| Crystal | Symmetry | Functional | Magnetization M [μB/atom] |
|---|---|---|---|
| TaV3Cu2O8 | R-3m, rhombohedral | r2SCAN | 0.4 |